Computed values

According to RPBE on rescaled PBEsol geometries, the Mo solute atom at the (100) surface of copper (No. 225) (stepped (9 -1 1) surface without reconstruction, 11.4 Å terraces, step edges parallel to [011] and decorated with Mo adatoms 7.6 Å apart) (remark: relaxed with another moment than this method's) has a μ(Mo) of 3.2 μ_B.